At the r²SCAN+U level, monoclinic MnO2 (P2/m, no. 10) shows a net moment of 0.8 μB/atom. At the DFT-r2SCAN level, monoclinic PtLi2S3 (C2/m, no. 12) shows a net moment of 0.0 μB/atom. At the DFT-PBE level, hexagonal Al3OsLa5 (P63/mcm, no. 193) shows a net moment of 0.1 μB/atom. According to r²SCAN+rVV10, K2PtBr5 (Cmcm) has a net moment of 0.0 μB/atom. According to DFT-r2SCAN, LaHf4Zn8 (I4/mmm) (remark: the magnetic order is undecided) has a net moment of 0.2 μB/atom. According to r²SCAN+U, Li2NiCoO4 (C2/m) has a net moment of 0.0 μB/atom. According to DFT-r2SCAN, tetragonal PtKSi3 (I4mm, no. 107) has a net moment of 0.0 μB/atom. According to DFT-PBE, orthorhombic Al4RhY (Cmcm, no. 63) has a net moment of 0.0 μB/atom.